1. WC in F-43m: DFT (PBEsol) lattice parameter a 4.666 Å, ρ 12.81 g/cc, avg. NN distance rNN 2.020 Å, average distance from W to its 4 nearest neighbors 2.020 Å [measured: WC (hexagonal, P-6m2): density = 15.77 g/cm³ (theoretical)]
2. L11 PtPd in R-3m, Au substituting for Pt, 1 in 16: DFT (r2SCAN) (remark: doubtful) N(E) within ~0.4 eV of EF 1.506 states/eV per atom
3. ordered Sn0.5Si0.25Ge0.25O2 in #47: WC computed bandgap 0.87 eV
4. Mg2ZnO3 in #71: PBE0@PBE computed minimum vertical band gap 5.626 eV